Q: What does r2SCAN + spin-orbit coupling give for electrons in Y2Zr2O7 (Fd-3m)?
A: The maximum S²σ/τ at 300 K is 3.5 ×10¹⁰ W/(m K² s), the maximum S²σ/τ at 600 K is 9.0 ×10¹⁰ W/(m K² s) and the maximum S²σ/τ at 900 K is 15 ×10¹⁰ W/(m K² s).